Ta3Nb3Pt2 (Pmm2)
functional: HSE
computed bandgap energy: 0.0 eV

Zr2NbSb (Ama2)
functional: GGA-PBEsol
ΔHf: -0.4 eV per atom

TaC (P-62m), on the lattice of TaN
functional: r²SCAN
mean nearest-neighbour (NN) spacing: 2.123 Å
average nearest-neighbor distance at the 5-coordinate C site: 2.140 Å

TiPtPd2 (P4/mmm)
functional: HSEsol+SOC
mean density of states in a window of roughly ±0.2 eV centred on EF: 0.199 states/eV per atom
mean Fermi velocity ⟨vF⟩: 3.894 10⁵ m/s

CuCdAlS3 (Cm)
functional: r²SCAN
average electron effective mass: 0.21 m0

SrCdSn2P4 (I-4)
functional: WC
remark: doubtful: it includes the strain energy of another functional's geometry
ΔHf: -0.2 eV per atom

Cs3Li2Cl5 (Imm2), at the lattice parameters of Cs3Li2Br5
functional: GGA-PBEsol
computed minimum vertical band gap: 4.536 eV

AlVO4 (P2/c)
functional: GGA-PBEsol
εs: 33